First-principles data

Task: estimate the HSE06 result for N on O's site with added H near the interface of amorphous HfO2 on amorphous In3GaZn2O8 (0.5 Å into the amorphous In3GaZn2O8 from interface 1) (remark: one site in one model; the glass itself may hold the carrier; the passivant doesn't stay bonded at the defect; includes a wider rearrangement of the stack; this method missed its lab check).
Answer: ε(+6/0) − E$_{VBM}$, a-In$_3$GaZn$_2$O$_8$ 1.32 eV

Q: What does rev-vdW-DF2 give for SiHI$_2$* on Si-terminated C54-TiSi$_2$(111) with 4.4 preadsorbed CH$_3$CH(CH$_3$)O* per nm² (in-plane cell area 1.36 nm²) (remark: this method missed its lab check on clean surfaces; the surface itself rearranges; the layer rearranges into a higher form than its reference, and a lower one may exist; the layer has a lower arrangement that the search missed; the search may have missed a lower arrangement of the layer)?
A: The formation energy w.r.t. HI(g) + SiH$_4$(g) + H$_2$(g) is -0.63 eV and the ΔE$_{ads}$ relative to the clean surface (positive = weaker adsorption) is 1.85 eV.

Q: What does LDA give for the AbBcBbA BcCaCcB → AbBcBbA CaAbAaC interlayer slide in parallel bilayer WSi$_2$N$_4$ (at 4 GPa vertical pressure, sites listed from the bottom up, capitals for anions) (remark: not checked against measurements)?
A: The E$_{DW}$ (shear wall, FK model) is 2.347 eV/nm, the energy per unit length of a tensile strain soliton (FK model) is 3.947 eV/nm and the width of a tensile domain wall in the Frenkel–Kontorova model is 8.36 nm.

Q: What does r2SCAN give for an O atom (bonded to 4 In; 2.62 Å from the defect) at an O vacancy (charge +2; the missing O was bonded to 3 In and 1 Zn; nearest metals Zn at 2.2 Å, In at 2.4 Å, In at 2.5 Å, In at 2.6 Å and In at 3.0 Å) in amorphous In-Ga-Zn oxide (In:Ga:Zn = 5:1:3) (remark: such values missed their lab check; a learned potential made the glass)?
A: The ¹⁷O quadrupole coupling constant (C_Q) is 3.18 MHz and the EFG asymmetry parameter η is 0.79.

Q: What does harmonic transition-state theory on r2SCAN+rVV10//rev-vdW-DF2 give for the reaction Rh(EtCp)(chd)* + O* → Rh(chd)* + cyclo[C(CH2CH3)(O)CHCHCHCH]* on Rh(211) (chd: 1,3-cyclohexadiene) (remark: the same calculation in rev-vdW-DF2 missed its lab check on barriers; an adsorbate's ring lies on the surface, and has nearly left its metal; a much lower path may exist; only an estimate, as no saddle converged; the slab's lower magnetic state isn't used)?
A: The base-10 logarithm of the per-site forward rate constant in s⁻¹ at 200 °C and unit coverages is -15.7, the base-10 logarithm of the per-site forward rate constant in s⁻¹ at 300 °C and unit coverages is -10.6 and the base-10 logarithm of the per-site forward rate constant in s⁻¹ at 400 °C and unit coverages is -7.0.

Task: estimate the HSE06 ΔSCF on r2SCAN geometries result for the O atom (of those within 4 Å) whose 1s level changes most at an O vacancy holding one H (charge -1; with two electrons trapped on metals) in amorphous phase of InGaZnO$_4$ (270 K/ps quench) (remark: not checked against measurements; a learned potential made the glass; without the cell's charged background, about 0.2 eV higher per unit of positive charge; most sites may ionize in a larger cell; some sites aren't minima in HSE06; some sites include a lasting rearrangement of the glass; most sites are probably less stable than at charge +1).
Answer: O 1s BE shift vs. the defect-free film's O mean (average of 26 sites) -0.31 eV, O 1s core-level binding energy shift relative to the O average in the defect-free film (minimum over 26 sites) -1.59 eV, maximum ΔE$_B$(O 1s) over 26 sites, referenced to the mean for O in the defect-free film 0.81 eV, O 1s XPS binding energy shift from the oxygen average of the defect-free film, mean of the 3 sites coordinated to 1 Ga and 2 Zn -0.03 eV and O 1s XPS binding energy shift from the oxygen average of the defect-free film, mean of the 4 sites coordinated to 1 In and 2 Ga -0.03 eV

Task: estimate the ωB97M-V/SMD//B3LYP-D4 result for the fifth transition state in the aqueous cleavage of the Ge-O bond of Ge(OH)F2-OSiH3 (a cluster model of SiGe's oxide) by H2O2 (keeping its O-O bond) (3 further explicit waters, etchant at 1 mol/L, associative path; at this point: Ge-O breaks).
Answer: Ge–O(leaving group) Wiberg bond index 0.09, partial charge on the central Ge from IAO population analysis 1.79 e and IAO partial charge of the leaving oxygen atom -0.88 e

Q: What does r2SCAN with HSE06 band edges give for interstitial As in HfSiO4 (space group I41/amd) (with the pure elements as reservoirs) (remark: a lower state may be missing; not checked against measurements)?
A: The formation energy with the Fermi level at midgap is 8.42 eV and the favored charge state for the Fermi level at the gap center is 1 e.

Task: estimate the ωB97X-D3(BJ) result for gaseous MoH(C2H5)CpI(CO)2.
Answer: dipole moment 5.54 D

Q: What does r2SCAN+rVV10 give for tetragonal (P42/nmc) HfO2 with Al on 12.5% of the cation sites and Mo on 6.25% of the cation sites (stress-free, one quasi-random Hf26Al4Mo2O64 cell) (remark: not checked against measurements; the tetragonal cell is distorted, and is tetragonal only on average)?
A: The shortest pseudocubic lattice parameter is 5.002 Å, the middle pseudocubic lattice parameter is 5.026 Å and the longest pseudocubic axis is 5.196 Å.

Task: estimate the r2SCAN on HSE06 geometries result for a Sn atom occupying an Al lattice site ($\mathrm{Sn_{Al}}$) in AlN (charge 0, spin 1/2, about Cs symmetry, nucleus: Sn with 4 N at 2.10 to 2.16 Å, part of the defect and with the most spin) (remark: this charge is never the stable one; the isotropic part lacks core polarization).
Answer: ¹¹⁹Sn isotropic hyperfine parameter -11366 MHz and axial component b of the tin-119 hyperfine tensor (A∥ = A$_{iso}$ + 2b) -107 MHz

Task: estimate the HISS result for an O-vacancy center near the dielectric/semiconductor interface of HfO$_2$/SiO$_2$/s-Si$_{0.75}$Ge$_{0.25}$(001) (strained to Si) (1.3 Å inside the amorphous SiO$_2$ layer, measured from interface 1 with the upper (001) face of Si$_{0.75}$Ge$_{0.25}$) (remark: one site in one model; shallow levels aren't counted).
Answer: q (E$_{VBM}$ ≤ E$_F$ ≤ E$_{CBM}$, Si$_{0.75}$Ge$_{0.25}$) 0.00 e

Q: What does RPBE//rev-vdW-DF2 give for the reaction Sc(Cp)* → Sc(cyclo[CCHCHCHCH])* + H* on Al/Sc-terminated Al3Sc(111) precovered with 6.9 Sc per nm² (in-plane cell area 1.16 nm²) (remark: the program warned about an electronic state)?
A: The activation energy from the adsorbed reactant is 0.92 eV and the E$_{TS}$ − E(separately adsorbed products) is 1.36 eV.

Task: estimate the HSE06-D3(BJ)//r2SCAN+rVV10 result for the etch step CCl4(g) → CCl3 (near the surface, with no covalent bond to it) + Cl (on 1 Sn), where the CCl3 is held as a cation (CCl4 breaking its C-Cl bond) on clean rutile SnO$_2$(110) surface (simulation cell of 1.29 nm²) (remark: not checked against measurements; sensitive to the slab's thickness).
Answer: E$_{ads}$ of the reactant (negative if bound) -0.93 eV

Task: estimate the transition-state theory on RPBE with r2SCAN+rVV10's prefactor result for a single tungsten adatom on gold (111) subjected to 1.5% in-plane biaxial compression (remark: not checked against measurements; the adatom is metastable, as it's lower once it enters or rearranges the surface; only a scale, as the barrier is under 3 kT).
Answer: adatom hop rate per path along the easy diffusion direction at 25 °C 3.8e+11 s⁻¹, adatom hop rate per path along the easy diffusion direction at 100 °C 5.1e+11 s⁻¹, adatom hop rate per path along the easy diffusion direction at 250 °C 7.2e+11 s⁻¹ and adatom hop rate per path along the easy diffusion direction at 400 °C 8.7e+11 s⁻¹

Task: estimate the HSE06 on r2SCAN geometries result for InN (space group P63mc) with 2.78% Se occupancy of the N sites (8.9×10²⁰ Se atoms per cm³) (non-SOC calculation, ordered array of neutral impurities, host at its undoped r2SCAN lattice constants) (remark: not checked against measurements).
Answer: Fermi energy measured from the bottom of the conduction band for rigid filling of the undoped host bands with as many electrons 1.563 eV and D(E$_F$) for rigid bands of the pure host at matched electron density 1.5e+21 per eV per cm³

Task: estimate the r2SCAN result for substitutional Ga on the Si site near the interface of Si$_3$N$_4$ on the polar faces of GaN (Ga-face (0001) GaN/a-Si$_3$N$_4$ interface 1, site 5.6 Å into the Si$_3$N$_4$, bonded to 4 N) (remark: one site in one model; the glass itself may hold the carrier; includes a wider rearrangement of the stack; involves a charge at which the stack's own anions bond to each other; its depth differs with its charge; the same calculation in HSE06 missed its lab check).
Answer: E$_t$ − E$_v$ (+1/-1), GaN 0.96 eV

Task: estimate the r2SCAN+rVV10 result for the etch step HF(g) → F (on 1 Si) + H (on 1 N), with the surface's N-Si parted (HF splitting its H-F bond, starting over Si and N) on bare β-Si3N4(10-10) (1.32 nm² cell).
Answer: change in zero-point energy from the adsorbed reactant to the transition state -0.05 eV, ZPE(TS) − ZPE(separated reactants) 0.03 eV, zero-point vibrational energy (ZPVE) correction to the pre-reaction adsorption energy 0.08 eV and vibrational zero-point correction to the product energy with respect to the infinitely separated reactants 0.14 eV

Q: What does RPBE on r2SCAN geometries give for a W atom occupying an Os lattice site ($\mathrm{W_{Os}}$) in cubic OsAl (space group Pm$\bar{3}$m) (rich limits from the elemental reference phases or the onset of spontaneous vacancy formation, neglecting secondary compound phases) (remark: not checked against measurements; may not be converged with the cell's size)?
A: The dissolution energy of W from bulk W (Os-rich) is 1.06 eV and the dissolution energy of W from bulk W (Al-rich) is 0.34 eV.

Q: What does RPBE//r2SCAN+rVV10 give for the reaction Fe(hfac)3* → Fe vacancy + Fe(hfac)3(g) at a top Fe atom (originally bonded to 5 F) on fivefold site of FeF$_3$(01$\bar{1}$2) (surface area of 1.33 nm² per cell) (remark: not checked against measurements; a state may be metastable; another spin state is close in energy; crowded by its periodic images)?
A: The energy required for desorption of the etch product is -1.22 eV.

Task: estimate the DD-PBE0 on HSE06 geometries result for Mg on Ga's site next to N on O's site in beta-Ga2O3 (space group C2/m) (charge +3, spin 1/2, on the O site with 3 Ga at a mean 1.91 Å and the Ga site with 6 O at a mean 2.00 Å, about C1 symmetry, nucleus: Ga with 4 O at 1.79 to 2.03 Å, 2.76 Å from the atom with the most spin) (remark: the isotropic part lacks core polarization).
Answer: ⁶⁹Ga isotropic hyperfine coupling 42.1 MHz and ⁶⁹Ga anisotropic hyperfine parameter b (A∥ = a + 2b) 5.52 MHz

Q: What does ωB97M-V//ωB97X-D3(BJ) give for an intermediate of the gas-phase abstraction RhCl3 + GeH3 → RhCl2 + GeH3Cl (doublet, before the old bond breaks but after the new one forms) (remark: not checked against measurements; a ground state's spin is unsure)?
A: The relative enthalpy at 298 K (vs. separated reactants) is -260.7 kJ/mol.

Q: What does HSE06 give for interstitial Zn ($\mathrm{Zn_{i}}$) in monoclinic BiSbTe$_3$ (space group P2/m) (alloy with ordered site occupancies)?
A: The d$_{NN}$(Zn–Te) at q = +2 is 2.56 Å and the d$_{NN}$(Zn–Sb) at q = 0 is 2.62 Å.

Q: What does r2SCAN+rVV10 give for the band of the antisymmetric C-H stretch of CH3 bonded to C (2 modes per cell) at the reacting site after the step EtSH → SEt* + H* (EtSH dissociates at a bond to H) on clean W(110) (in-plane cell area of 1.1 nm²) (remark: the product may have lower forms)?
A: The avg. bond length (stretching bonds) is 1.093 Å and the Cartesian spring constant between the bonded atoms along the internuclear axis is 29.9 eV/Å².